1. ordered Sc0.5In0.5N in P4/mmm: HSE06 calculated smallest direct gap 1.787 eV
2. Ga4PN3 in P-43m: PBE+D3(BJ) (remark: doubtful: it includes the strain energy of another functional's geometry) energy of mixing from GaP and GaN in the F-43m structure 191.5 meV/atom
3. rock-salt cesium chloride(110) surface, film thickness 12.2 Å: PBEsol mean distance to the nearest neighbour 3.367 Å, distance between the film's outermost nuclei 9.590 Å, shortest distance between two atoms 3.347 Å
4. tin silicide SnSi11 in C2: LDA (remark: doubtful: it relaxed to a cell whose proportions differ from the given one's by over 8%) calculated band gap 0.39 eV
5. Ga1 S1 Sb1 Se2, two-dimensional (2D) nanosheet: HSE06@PBE (remark: doubtful) ionization potential 5.70 eV
6. Hf1 Pt1 S2 Se2 in Pm, two-dimensional (2D) nanosheet, 1L nanosheet: r2SCAN+D3(BJ) mean electron effective mass 0.40 electron masses
7. sodium scandium zinc nitride NaScZn4N4 in P2/m, (100)-oriented surface, film thickness 5.8 Å: PBE0 calculated band gap 2.55 eV
8. 2H-silicon carbide in P63mc, N_C, 1 of 18 replaced: PBE (remark: doubtful: it includes the strain energy of another functional's geometry) substitution energy 0.72 eV
9. ordered Mg0.5Zn0.5Se(11-20) surface in P3m1, film thickness 6.2 Å: PBE+D3(BJ) ionization potential 5.98 eV
10. 3R-molybdenum diselenide: r²SCAN hole mass (harmonic mean over directions) 0.829 m_e [measured: MoSe2 (phase not stated): hole mass = 0.67 m_e (monolayer, spin-resolved, lighter of two spin-split valence bands)]
11. molybdenum mononitride(10-10) surface in P63/mmc, film thickness 12.4 Å: PBE work function 4.77 eV [measured: MoN (phase not stated): work function = 5.33 eV (capacitor top electrode material)]
12. Ge3 S1 Se1 Te1 in P3m1: HSE03 calculated smallest direct gap 0.709 eV
13. alpha-cristobalite-like carbon dioxide(100) surface, film thickness 8.1 Å: LDA (remark: doubtful: it includes the strain energy of another functional's geometry) surface energy 0.51 J/m²
14. 3R-molybdenum ditelluride, two-dimensional (2D) nanosheet, 1L nanosheet: LDA ionization potential 5.08 eV [measured: MoTe2 (P63/mmc): ionisation energy = 4.9 eV ((0001) face, photoemission)]
15. orthorhombic osmium diboride in Pmmn, neutral Va_B, periodic cell with 24 atoms: r²SCAN mean outward shift of the defect site's first shell of neighbours -0.071 Å, largest shift of a host atom 0.090 Å
16. strontium barium lead fluoride SrBaPbF6 in P3m1: HSE06@PBE calculated band gap 6.16 eV